Calculated properties

[SCAN] Li2Al2SeS3 in Pm (remark: doubtful: it includes the strain energy of another functional's geometry): energy of mixing ΔE_mix (reference states: LiAlS2 and LiAlSe2, both in space group R3m) = -12.01 meV atom⁻¹